Ge9Si7 (space group Pmm2) / HSE06 / calculated widest band gap in the vicinity of the Fermi level 0.943 eV / calculated ε(lowest unoccupied) − ε(highest occupied) 0.943 eV
monoclinic Sc₃GaN₄ (space group #12), neutral Ga vacancy defect, 32-atom simulation cell / M08-HX (remark: doubtful: the moment doesn't fit the electron count, so bands are partly filled on this k-mesh) / calculated widest band gap in the vicinity of the Fermi level 1.678 eV / calculated ε(lowest unoccupied) − ε(highest occupied) 0.000 eV / total spin magnetic moment of the cell 1.75 Bohr magnetons / largest local magnetic moment (spin contribution) 0.309 Bohr magnetons
orthorhombic Sc₄In₃N₇ (space group #44) / HSE06 / calculated widest band gap in the vicinity of the Fermi level 2.211 eV / calculated ε(lowest unoccupied) − ε(highest occupied) 2.211 eV
triclinic Sc₂ZnVO₆ (space group #1), F replacing O (site 3 of 6), substitution level 1/18 / PBEsol (remark: doubtful) / calculated widest band gap in the vicinity of the Fermi level 2.297 eV
orthorhombic AgSnInSe₃ (space group #63), Ge replacing Sn, substitution level 1/6 / DD-r2SCANH / calculated widest band gap in the vicinity of the Fermi level 1.241 eV / calculated ε(lowest unoccupied) − ε(highest occupied) 1.241 eV
orthorhombic Ac₂FeN₃ (space group #71) / HSE06 / calculated widest band gap in the vicinity of the Fermi level 0.867 eV / calculated ε(lowest unoccupied) − ε(highest occupied) 0.867 eV / largest local magnetic moment (spin contribution) 2.822 Bohr magnetons
rhombohedral Ga₆AlAs₆Sb (space group #160) / HSE06 / calculated widest band gap in the vicinity of the Fermi level 0.472 eV / calculated ε(lowest unoccupied) − ε(highest occupied) 0.472 eV
tetragonal Zn₂OSe (space group #122) / sX-LDA / calculated widest band gap in the vicinity of the Fermi level 1.645 eV / calculated ε(lowest unoccupied) − ε(highest occupied) 1.645 eV
triclinic Pb₇SSe₂Te₄ (space group #1), neutral S on the Pb site (site 1 of 7), 28-atom simulation cell / HSE12s / calculated widest band gap in the vicinity of the Fermi level 0.803 eV / calculated ε(lowest unoccupied) − ε(highest occupied) 0.803 eV
orthorhombic HgSe (space group #62), neutral Se on the Hg site, 32-atom simulation cell / r2SCAN+D3(BJ) / calculated widest band gap in the vicinity of the Fermi level 0.459 eV / calculated ε(lowest unoccupied) − ε(highest occupied) 0.459 eV [experiment: undoped HgSe (F-43m): band gap = 0.0 eV (zero-gap material)]
BiSb₃Se₄Te₂, As replacing Te (next to 1 Bi and 5 Sb) in a sheet, substitution level 1/4 / HSE06 / calculated widest band gap in the vicinity of the Fermi level 0.951 eV / calculated ε(lowest unoccupied) − ε(highest occupied) 0.000 eV
trigonal CaCo₂P₂ (space group #154), As replacing P, 5.56% As substitution / HSE06 / calculated widest band gap in the vicinity of the Fermi level 0.700 eV / calculated ε(lowest unoccupied) − ε(highest occupied) 0.700 eV
α-GeSe (space group Pnma) / r2SCAN0 / calculated widest band gap in the vicinity of the Fermi level 2.250 eV / calculated ε(lowest unoccupied) − ε(highest occupied) 2.250 eV [experiment: band gap = 1.16 eV (orthorhombic)]
In7GaAsSb7 (space group Cm) / HISS / calculated widest band gap in the vicinity of the Fermi level 0.328 eV / calculated ε(lowest unoccupied) − ε(highest occupied) 0.328 eV
trigonal FrCu₃S₂ (space group #164), neutral Fr vacancy defect, 36-atom simulation cell / HSE06 / calculated widest band gap in the vicinity of the Fermi level 2.998 eV
orthorhombic MgCdSe₂ (space group #26) / r2SCAN+rVV10 / calculated widest band gap in the vicinity of the Fermi level 2.079 eV / calculated ε(lowest unoccupied) − ε(highest occupied) 2.079 eV